First-principles data

We ran r2SCAN+rVV10 on FeNi (P42/mmc, no. 131) (started as Pmmm) (remark: doubtful: it includes the strain energy of another functional's geometry) and found that its energy difference ΔE with respect to the P42/mmc phase is -1.20 meV atom⁻¹.